DFT results

compound, symmetry, theory, remark, formation energy from the elements [eV atom⁻¹], lab value
rhombohedral CdHgSeTe, R3m, MACE-MPA-0 (machine-learned potential), -, -0.38, -
hexagonal BaNbO3, P6_3/mmc, SevenNet-l3i5 (machine-learned potential), -, -2.68, -
rhombohedral Ga5AlP2As4, R3, DFT (PBEsol), -, -0.35, -
trigonal CoAuZn3, P3m1, MACE-MPA-0 (machine-learned potential), -, -0.02, -
monoclinic Mg3Zn2Cd3Te8, Pm, PET-OMat-S (machine-learned potential), -, -0.61, -
KAlZr2O6, Amm2, SevenNet-l3i5+D3(BJ) (machine-learned potential), -, -2.79, -
RbMgLaMoO6, F-43m, DFT-LDA, doubtful: it includes the strain energy of another functional's geometry, -2.80, -
La2RuAlO6, Fm-3m, DFT-LDA, -, -3.09, -
rhombohedral AlGaO3, R32, SevenNet-l3i5 (machine-learned potential), -, -2.41, -
monoclinic Y3Sc2Ga3N8, Cm, DFT (PBEsol), -, -1.25, -
monoclinic ordered Hf0.25Zr0.75O2, C2/c, MACE-MPA-0+D3(BJ) (machine-learned potential), -, -3.61, -
monoclinic Pt3Pd5Si8, Cm, DFT-LDA, doubtful: it includes the strain energy of another functional's geometry, -0.66, -
LiNi2Tl, P63/mmc, DFT (PBEsol), -, 0.05, -
cubic K3CrF6, Fm-3m, PBE+U, -, -3.10, K3CrF6 (phase not stated): formation enthalpy -2977 kJ/mol
orthorhombic Sn2Hg2Se3Te, Pmmm, DFT-LDA, doubtful: it includes the strain energy of another functional's geometry, -0.19, -
tetragonal TaSiC2, P-4m2, DFT (r2SCAN), -, 0.11, -